Computed values

1. intermetallic Zr3Pd2Zn (space group P4/mmm, #123): r2SCAN electric field gradient Vzz at Pd -5.09 ×10²¹ V/m², ηQ(Pd) 0.00, size of the Pd NMR quadrupolar coupling CQ 81.2 MHz, highest Pd NQR frequency 24.4 MHz, electric field gradient Vzz at Zn 1.33 ×10²¹ V/m², ηQ(Zn) 0.00